Calculated properties

formula & space group & case & theory & remark & ¹⁷O A-tensor eigenvalue of smallest magnitude [MHz] & ¹⁷O A-tensor eigenvalue of intermediate magnitude [MHz] & ¹⁷O HFC principal value A_ii (greatest in magnitude) [MHz] & core-polarization contribution to the ¹⁷O isotropic hyperfine coupling constant [MHz] \\
\hline
m-hafnium dioxide & - & carbon-carbon pair (C_O–C_O), charge +1, spin 1/2, on the O site with 3 Hf at a mean 2.08 Å and the O site with 3 Hf at a mean 2.08 Å, about C1 symmetry, nucleus: O with 4 Hf at 2.10 to 2.29 Å, 3.63 Å from the atom with the most spin & HSE06 hybrid DFT & - & -2.96 & -3.04 & -8.62 & 1.18 \\
low quartz (silicon(IV) oxide) & - & interstitial gold, charge 0, spin 1/2, about C1 symmetry, nucleus: O with 2 Si at 1.62 to 1.70 Å, 2.58 Å from the atom with the most spin & HSE06 hybrid DFT & this charge is never the stable one & -46.1 & -46.5 & -120 & 20.1 \\
alpha-Al2O3 & R-3c & Sb on Al's site, charge -3, spin 1/2, about C1 symmetry, nucleus: O with 3 Al at 1.78 to 1.86 Å and 1 Sb at 2.34 Å, 2.34 Å from the atom with the most spin & HSE06 hybrid DFT & this charge is never the stable one & -101 & -101 & -148 & 11.3 \\